First-principles data

At the LDA on r2SCAN+rVV10 geometries level, Si(Hf) substitutional point defect at the 180° domain wall with (110) wall plane in FE orthorhombic Pca2_1 HfO2 (with the tetragonal pattern reversed and the polar layers in register, charge 0, defect at (0, 0, 0) of the non-polar parent's cell, one defect per 73 Å² of wall) (remark: not checked against measurements) shows an abs(ΔE) between the two domains of 0.000 eV.